Simulation summary

GFN1-xTB (tight binding) run on B5N2P3 (Imm2), +3% biaxial strain in the (010) plane finished: strain energy per atom = 25.68 meV atom⁻¹, average in-plane normal stress (+ tensile, − compressive) = 13.78 GPa